* YNi2SiP [I4mm]: MS-B86bl calculated Eg 0.00 eV
* PtGaAl4 (110) [I41/amd], 10.5 Å film: TASK E_vac − EF 4.43 eV
* Cd5SeTe4 (100) [I-4m2], 6.8 Å film: PBEsol γ_surf 0.30 J m⁻²
* CaRhBi2 [P4/nmm]: MACE-MPA-0 (machine-learned potential) formation energy per atom -0.49 eV atom⁻¹
* MgPt2Ga (10-10) [P63/mmc], 11.0 Å film: mBEEF electronic density of states near the Fermi level (within about 0.2 eV) 0.393 states/eV per atom
* UMoC2 [Pnma], (001) surface, 16.5 Å film: HSE06 calculated Eg 0.00 eV
* CrFe2AlC [P4/mmm]: SOGGA electronic density of states near the Fermi level (within about 0.4 eV) 0.931 states/eV per atom, electron spin polarization in an energy window around EF -16.33 %, largest single-site spin moment (m_max) 1.377 Bohr magnetons
* CaAuAgIn [F-43m], (110) surface, 7.3 Å film: HSE06 E_vac − EF 3.50 eV
* ScRu4Sn6 [I-42m]: PBEsol bulk modulus B0 135 GPa
* TiNbGe [P-62m], (10-10) surface, 17.8 Å film: r²SCAN electronic density of states near the Fermi level (within about 0.2 eV) 0.593 states/eV per atom
* RbLiGeF6 [P312]: SevenNet-l3i5 (machine-learned potential) min. optical phonon freq. at Γ (imag. as negative) 68.52 cm-1
* Au6Ag5Ge [C2/m]: r²SCAN electronic density of states near the Fermi level (within about 0.4 eV) 0.273 states/eV per atom